DFT results

We ran the study of adsorption in HSE06+D4 (starting from r²SCAN's structures) on a (01-12)-oriented surface of LiNi3Al2 in No. 164 and found that its energy change on hydrogen adsorption using the HSE06 hybrid functional with Grimme's D4 dispersion is -0.97 eV, its energy change on nitrogen adsorption using the HSE06 hybrid functional with Grimme's D4 dispersion is -0.72 eV and its E_ads(H) − E_ads(N) (HSE06+D4) is -0.24 eV.